Calculated properties

r2SCAN+rVV10 predicts that the Pt2Ni(0001) surface (P-3m1, no. 164) has an electron work function of 5.11 eV.
r2SCAN gives NaGa2Hf2N5 (P63mc) a total magnetic moment per atom of 0.00 μB/atom.
HSE06 predicts that CsMgSiTe3 (Pbcn) has a computed VBM–CBM gap of 2.73 eV.
HSE06 with spin-orbit coupling where it matters, over all directions gives Zn3Mg7O10 (Cmmm, no. 65) a conduction-band effective mass of 0.32 m_e.
r2SCAN+rVV10 predicts that the Ge3Si(11-21) surface (P3m1, no. 156) (remark: may be polar) has a surface energy per unit area of 1.41 J/m^2.
r2SCAN gives fergusonite LaNbO4 (C2/c) an electronic contribution to the dielectric constant from r2SCAN of 4.41.
r2SCAN gives GaZnNi8Mg18Sb8Te12 (Pm, no. 6) a crystal density of 5.50 g/cm³, a formation energy ΔEcp relative to the most competing phases of 62 meV per atom, a cohesive energy Ec of 3.17 eV/atom and a Fermi-level density of states of 0.23 per eV per atom.
r2SCAN predicts that the (112) surface of Zr3In (I4/mmm) has an electron work function of 4.11 eV.
r2SCAN predicts that NbPtYO6 (P-31c, no. 163) has a volume of 12.8 Å³ per atom.
the study of doping limits (r2SCAN, against HSE06's band edges) gives LiCu2TaO4 (C2/c) an E_pin(p-type) − E_VBM of -0.06 eV and an n-type doping limit below the conduction band minimum of 1.57 eV.
r2SCAN gives Y3TlO6 (R-3, no. 148) a volume of 15.0 Å³ per atom.
r2SCAN predicts that ZnCr3N (P-4m2, no. 115) has a formation enthalpy of -0.31 eV/atom.
r2SCAN+rVV10 gives CsLiTe (P4/nmm) a volume of 34.5 Å³ per atom.
r2SCAN gives Mo5TiHTe8 (P31, no. 144) a crystal density of 6.93 g/cm³, a formation energy ΔEcp relative to the most competing phases of 25 meV per atom, a cohesive energy Ec of 3.91 eV/atom and a Fermi-level density of states of 0.53 per eV per atom.
r2SCAN predicts that PaV31C31H (C2/m, no. 12) has a formation enthalpy of -0.51 eV/atom.
r2SCAN (on a learned potential's structures, which DFT didn't relax again where its forces were small, with any size correction from that potential's own relaxations) predicts that InGa2AlO6 (C2/m) (ion: H, by: interstitial, directions: 1) has a hydrogen interstitial migration energy along the most favorable pathway of 0.14 eV.
r2SCAN+rVV10 predicts that KLiAgSbSe2S2 (C2) has a crystal density of 4.03 g/cm³, a formation energy ΔEcp relative to the most competing phases of 31 meV per atom and a cohesive energy Ec of 3.22 eV/atom.
the study of a defect (r2SCAN, along one configuration coordinate) predicts that P on S's site in Li8Mg3Zn3S10 (Pmm2) has a Huang-Rhys factor of the defect of 13.7.
r2SCAN+rVV10 gives SnIn2MgN4 (I-4, no. 82) a volume of 14.6 Å³ per atom.
r2SCAN predicts that CaTiB2O6 (R-3, no. 148) has a volume of 10.4 Å³ per atom.
r2SCAN predicts that Fe3VB4 (P-4m2, no. 115) has a volume of 8.3 Å³ per atom.
r2SCAN+rVV10 gives GeSi7 (Pbam) a volume of 20.6 Å³ per atom.
HSE06 gives Al3Ga8Ca12Si12AsN36 (P1, no. 1) a computed band gap including spin-orbit coupling of 3.63 eV.
r2SCAN predicts that LiCdAl3Si3O12 (P-3) has a formation enthalpy of -2.90 eV/atom.